Calculated properties

MoP2 (space group Cmc21), Cd substituting for Mo, 1 in 12 | rev-vdW-DF2 | density of states within about 0.4 eV of the Fermi level 0.253 states/eV per atom
Al₂MoW (space group P4mm, No. 99), (110) face, 6.8 Å film | HSE03+SOC (remark: doubtful: it includes the strain energy of another functional's geometry) | surface energy 2.06 J/m2